DFT results

Crystal	Space group	Method	Result	measured
CsAgCd2F6	Pmc21, No. 26	r2SCAN+rVV10	density 5.97 g/cm³; cohesive energy 3.51 eV/atom	-
BaTaSbO6	P-6c2, No. 188	DFT (r2SCAN)	density 6.27 g/cm³; cohesive energy 5.93 eV/atom	-
Na2AuSb	Cmcm, No. 63	r2SCAN+rVV10	density 6.03 g/cm³; energy above competing phases -45 meV/atom; cohesive energy 2.73 eV/atom	-
GdPd2Al	Pnma, No. 62	DFT (r2SCAN)	density 8.85 g/cm³; energy above competing phases 10 meV/atom; cohesive energy 4.86 eV/atom; states at Fermi level 0.55 per eV per atom	-
RbNaHg2Cl6	Pmn21, No. 31	r2SCAN+rVV10	density 4.71 g/cm³; energy above competing phases 31 meV/atom; cohesive energy 2.52 eV/atom	-
K2NiF4-type K2MgF4	-	r2SCAN+rVV10	density 2.93 g/cm³; energy above competing phases -1 meV/atom; cohesive energy 4.47 eV/atom	density = 2.88 g/cm³ (pycnometry)
Li2ZnSn	Fm-3m, No. 225	DFT (r2SCAN)	density 4.91 g/cm³; energy above competing phases 101 meV/atom; cohesive energy 2.23 eV/atom; states at Fermi level 0.27 per eV per atom	-
BaAlGeH	P3m1	DFT (r2SCAN)	density 4.59 g/cm³; energy above competing phases -92 meV/atom; cohesive energy 3.60 eV/atom	-